{"compound": "non-crystalline In-Ga oxide of metal composition In:Ga = 1:2", "system": "In atom (bonded to 6 O; 3.80 Å from the defect) at an O vacancy (charge +2; the missing O was bonded to 1 In and 2 Ga; nearest metals Ga at 1.7 Å, Ga at 1.9 Å, In at 2.2 Å, In at 3.2 Å and Ga at 3.5 Å)", "method": "DFT-r2SCAN", "remark": "such values missed their lab check, which had only other elements; a learned potential made the glass; the sign means little, as η is near 1", "¹¹⁵In C_Q [MHz]": -172, "EFG asymmetry parameter η": 0.99}
{"compound": "amorphous In-Ga-Zn oxide (In:Ga:Zn = 1:1:2)", "system": "In atom (neighbours O at 2.05, 2.07, 2.17, 2.27 and 2.42 Å; nearest metal Zn at 3.10 Å; 3.54 Å from the defect) at an O vacancy (charge +2; the missing O was bonded to 1 In, 1 Ga and 2 Zn; nearest metals Zn at 1.8 Å, In at 2.3 Å, Zn at 2.5 Å, Zn at 3.0 Å and Ga at 3.1 Å)", "method": "HSE06 on r2SCAN geometries", "remark": "such values missed their lab check, which had only other elements; a learned potential made the glass; includes a lasting rearrangement of the glass; the sign means little, as η is near 1", "¹¹⁵In C_Q [MHz]": -403, "EFG asymmetry parameter η": 0.92}
{"compound": "amorphous 3:1:1 indium-gallium-zinc oxide", "system": "In atom (bonded to 6 O at 2.12 to 2.35 Å), defect-free quenched configuration #2", "method": "r2SCAN with semicore states", "remark": "such values missed their lab check, which had only other elements; a learned potential made the glass", "¹¹⁵In C_Q [MHz]": 182}
{"compound": "amorphous InGaZnO₄ quenched at 3 K/ps", "system": "In atom (bonded to 6 O; to 5 O without the defect; 2.86 Å from the defect) at interstitial H (charge -1; as a hydroxyl; nearest metals Zn at 2.5 Å, Ga at 2.7 Å, Ga at 2.8 Å, Zn at 2.8 Å and In at 2.9 Å)", "method": "LAK on r2SCAN geometries", "remark": "such values missed their lab check, which had only other elements; a learned potential made the glass; metals trap two of the electrons, and in HSE06 such forms are almost never as stable as charge +1", "¹¹⁵In C_Q [MHz]": 66}
{"compound": "amorphous 10:1:1 indium-gallium-zinc oxide", "system": "In atom (bonded to 5 O; 3.81 Å from the defect) at an O vacancy (charge +2; the missing O was bonded to 3 In; nearest metals In at 1.9 Å, In at 2.2 Å, In at 2.6 Å, In at 3.5 Å and In at 3.7 Å)", "method": "DFT-r2SCAN", "remark": "such values missed their lab check, which had only other elements; a learned potential made the glass; the structure isn't a minimum in HSE06; includes a lasting rearrangement of the glass; the sign means little, as η is near 1", "¹¹⁵In C_Q [MHz]": -203, "EFG asymmetry parameter η": 0.95}
{"compound": "amorphous 4:2:3 indium-gallium-zinc oxide", "system": "In atom (bonded to 5 O; 3.78 Å from the defect) at an O vacancy holding one H (charge -1; as H on metal; the missing O was bonded to 1 In, 1 Ga and 2 Zn; nearest metals In at 1.4 Å, In at 2.1 Å, In at 2.1 Å, Zn at 3.0 Å and Ga at 3.4 Å)", "method": "DFT-r2SCAN", "remark": "such values missed their lab check, which had only other elements; a learned potential made the glass; metals trap two of the electrons, and in HSE06 such forms are almost never as stable as charge +1", "¹¹⁵In C_Q [MHz]": -185, "EFG asymmetry parameter η": 0.64}
{"compound": "amorphous In-Ga-Zn oxide (In:Ga:Zn = 3:1:2)", "system": "In atom (bonded to 5 O; to 6 O without the defect; 2.45 Å from the defect) at an O vacancy (charge +2; the missing O was bonded to 3 In and 1 Ga; nearest metals Ga at 2.2 Å, In at 2.3 Å, In at 2.4 Å, In at 2.5 Å and Zn at 3.2 Å)", "method": "HSE06 on r2SCAN geometries", "remark": "such values missed their lab check, which had only other elements; a learned potential made the glass", "¹¹⁵In C_Q [MHz]": 169}
{"compound": "non-crystalline In-Zn oxide of metal composition In:Zn = 2:1", "system": "In atom (bonded to 6 O; 3.17 Å from the defect) at interstitial H (charge -1; as a hydroxyl; nearest metals Zn at 2.6 Å, In at 2.7 Å, In at 2.8 Å, Zn at 2.9 Å and In at 3.1 Å)", "method": "LAK on r2SCAN geometries", "remark": "such values missed their lab check, which had only other elements; a learned potential made the glass; it may ionize in a larger cell; metals trap two of the electrons, and in HSE06 such forms are almost never as stable as charge +1", "¹¹⁵In C_Q [MHz]": 200}
{"compound": "amorphous 1:3:2 indium-gallium-zinc oxide", "system": "In atom (bonded to 6 O at 2.09 to 2.43 Å), defect-free quenched configuration #2", "method": "LAK on r2SCAN geometries", "remark": "such values missed their lab check, which had only other elements; a learned potential made the glass", "¹¹⁵In C_Q [MHz]": -190}
{"compound": "non-crystalline In-Ga oxide of metal composition In:Ga = 3:1", "system": "In atom (bonded to 5 O and 1 H; to 5 O without the defect; 2.00 Å from the defect) at interstitial H (charge -1; as H on metal; nearest metals In at 1.8 Å, In at 2.0 Å, Ga at 2.8 Å, In at 3.0 Å and Ga at 3.7 Å)", "method": "HSE06 on r2SCAN geometries", "remark": "such values missed their lab check, which had only other elements; a learned potential made the glass; usually not the lowest form at this charge", "¹¹⁵In C_Q [MHz]": 290}
{"compound": "amorphous 5:1:6 indium-gallium-zinc oxide", "system": "In atom (with a share of the trapped electrons; neighbours O at 2.18, 2.19 and 2.21 Å; nearest metal Zn at 2.62 Å; 5.62 Å from the defect) at interstitial H (charge -1; as a hydroxyl; nearest metals Zn at 2.3 Å, Zn at 2.3 Å, Zn at 2.5 Å, In at 2.6 Å and Ga at 2.7 Å)", "method": "DFT-r2SCAN", "remark": "such values missed their lab check, which had only other elements; a learned potential made the glass; it may ionize in a larger cell; metals trap two of the electrons, and in HSE06 such forms are almost never as stable as charge +1; includes a lasting rearrangement of the glass", "¹¹⁵In C_Q [MHz]": 313, "EFG asymmetry parameter η": 0.56}
{"compound": "glassy In₂O₃", "system": "In atom (bonded to 5 O; 3.10 Å from the defect) at interstitial H (charge +1; as a hydroxyl; nearest metals In at 2.6 Å, In at 2.6 Å, In at 2.6 Å, In at 3.1 Å and In at 3.5 Å)", "method": "HSE06 on r2SCAN geometries", "remark": "such values missed their lab check, which had only other elements; a learned potential made the glass", "¹¹⁵In C_Q [MHz]": 229}
{"compound": "amorphous 2:1:1 indium-gallium-zinc oxide", "system": "In atom (bonded to 5 O at 2.05 to 2.17 Å), defect-free quenched configuration #1", "method": "HSE06 on r2SCAN geometries", "remark": "such values missed their lab check, which had only other elements; a learned potential made the glass", "¹¹⁵In C_Q [MHz]": 265}
{"compound": "non-crystalline In-Zn oxide of metal composition In:Zn = 5:1", "system": "In atom (bonded to 5 O; 2.15 Å from the defect) at an O vacancy (charge +2; the missing O was bonded to 4 In; nearest metals In at 2.1 Å, In at 2.2 Å, In at 2.3 Å, In at 2.3 Å and In at 3.4 Å)", "method": "HSE06 on r2SCAN geometries", "remark": "such values missed their lab check, which had only other elements; a learned potential made the glass; includes a lasting rearrangement of the glass", "¹¹⁵In C_Q [MHz]": 256}
{"compound": "non-crystalline In-Ga oxide of metal composition In:Ga = 2:1", "system": "In atom (bonded to 6 O at 2.10 to 2.29 Å), defect-free quenched configuration #2", "method": "HSE06 on r2SCAN geometries", "remark": "such values missed their lab check, which had only other elements; a learned potential made the glass; the sign means little, as η is near 1", "¹¹⁵In C_Q [MHz]": 138}
{"compound": "amorphous In-Ga-Zn oxide (In:Ga:Zn = 1:2:1)", "system": "In atom (bonded to 6 O; 2.47 Å from the defect) at interstitial H (charge -1; as a hydroxyl; nearest metals In at 2.5 Å, In at 2.6 Å, In at 2.6 Å, Ga at 2.9 Å and In at 3.0 Å)", "method": "HSE06 on r2SCAN geometries", "remark": "such values missed their lab check, which had only other elements; a learned potential made the glass; it may ionize in a larger cell; metals trap two of the electrons, and in HSE06 such forms are almost never as stable as charge +1; includes a lasting rearrangement of the glass", "¹¹⁵In C_Q [MHz]": -223}
{"compound": "non-crystalline In-Zn oxide of metal composition In:Zn = 1:2", "system": "In atom (with a share of the trapped electrons; neighbours O at 2.07, 2.18 and 2.22 Å; nearest metal In at 2.84 Å; 1.69 Å from the defect) at an O vacancy (charge 0; the missing O was bonded to 4 In; nearest metals In at 1.7 Å, In at 1.8 Å, In at 2.5 Å, Zn at 2.9 Å and In at 2.9 Å)", "method": "HSE06 on r2SCAN geometries", "remark": "such values missed their lab check, which had only other elements; a learned potential made the glass; includes a lasting rearrangement of the glass", "¹¹⁵In C_Q [MHz]": -364, "EFG asymmetry parameter η": 0.86}
{"compound": "amorphous 2:3:1 indium-gallium-zinc oxide", "system": "In atom (bonded to 5 O and 1 H; to 6 O without the defect; 1.80 Å from the defect) at an O vacancy holding two H (charge 0; as two H on metals; the missing O was bonded to 2 In, 1 Ga and 1 Zn; nearest metals In at 1.8 Å, Ga at 2.1 Å, Zn at 2.4 Å, In at 2.4 Å and In at 3.4 Å)", "method": "DFT-r2SCAN", "remark": "such values missed their lab check, which had only other elements; a learned potential made the glass", "¹¹⁵In C_Q [MHz]": 197, "EFG asymmetry parameter η": 0.69}
{"compound": "amorphous In-Ga-Zn oxide (In:Ga:Zn = 3:2:1)", "system": "In atom (bonded to 5 O and 1 H; to 6 O without the defect; 1.79 Å from the defect) at an O vacancy holding one H (charge -1; as H on metal; the missing O was bonded to 2 In and 2 Ga; nearest metals In at 2.0 Å, In at 2.3 Å, Ga at 2.3 Å, Ga at 2.3 Å and In at 2.9 Å)", "method": "HSE06 on r2SCAN geometries", "remark": "such values missed their lab check, which had only other elements; a learned potential made the glass; it may ionize in a larger cell; metals trap two of the electrons, and in HSE06 such forms are almost never as stable as charge +1", "¹¹⁵In C_Q [MHz]": -164}
{"compound": "amorphous In-Ga-Zn oxide (In:Ga:Zn = 4:1:1)", "system": "In atom (bonded to 6 O at 2.12 to 2.33 Å), defect-free, quenched sample 2", "method": "r2SCAN with semicore states", "remark": "such values missed their lab check, which had only other elements; a learned potential made the glass", "¹¹⁵In C_Q [MHz]": 159}
{"compound": "amorphous 2:2:1 indium-gallium-zinc oxide", "system": "In atom (bonded to 6 O at 2.07 to 2.62 Å), defect-free quenched configuration #4", "method": "r2SCAN with semicore states", "remark": "such values missed their lab check, which had only other elements; a learned potential made the glass", "¹¹⁵In C_Q [MHz]": 220}